First-principles data

| crystal | space group | functional | remark | result |
|---|---|---|---|---|
| Al2IrO5 | Pnna | r2SCAN | - | magnetisation 0.00 T; lead of parallel spins over the best other order -12 meV per magnetic atom |
| Pt2IrO6 | P2/m | r2SCAN | the magnetic order is undecided | magnetisation 0.03 T; size of the spin polarisation at Fermi level 37 %; lead of parallel spins over the best other order 0.0 meV per magnetic atom |
| Ac2NiMnO6 | Fm-3m | r²SCAN+U | - | magnetisation 0.48 T; lead of parallel spins over the best other order 48 meV per magnetic atom |
| GeRuO4 | Cmmm | r2SCAN | - | magnetisation 0.00 T |